compound & symmetry & method & shear modulus [GPa] & Young's modulus of elasticity [GPa] & Poisson's ratio σ & mass per unit volume [g cm⁻³] & bulk modulus of elasticity [GPa] & A$_{U}$ \\
\hline
HgCdTe$_{2}$ & No. 8 & r2SCAN+rVV10 & 12.9 & 35.1 & 0.36 & 6.80 & 42.6 & 0.35 \\